Q: What does a mean-field microkinetic model on r2SCAN+rVV10//rev-vdW-DF2 (worse than guessing on published processes) give for thermal ALD of Ni on Ni(111) from NiCp2, then H2 (doses: 10 Pa for 2 s then 100 Pa for 10 s, with 5 s purges) (remark: this model missed its lab check; the model has no sink for the precursor's carbon, so any that stays limits growth; the window has gaps)?
A: The ALD window lower temperature limit, 50–400 °C scan is 75 °C.

Task: estimate the r2SCAN result for decohesion between adjacent (211) planes in iron monoaluminide (FeAl) (Pm-3m) (cleaved between atomic layers 1.16 Å apart, each surface terminated by both Fe and Al) (remark: a lower, probably false magnetic state was set aside).
Answer: unrelaxed separation energy at an opening displacement of 0.15 Å 0.164 J m⁻², unrelaxed separation energy at an opening displacement of 0.3 Å 0.560 J m⁻², unrelaxed separation energy at an opening displacement of 0.45 Å 1.080 J m⁻², unrelaxed separation energy at an opening displacement of 0.6 Å 1.649 J m⁻², unrelaxed separation energy at an opening displacement of 0.8 Å 2.407 J m⁻² and unrelaxed separation energy at an opening displacement of 1.05 Å 3.269 J m⁻²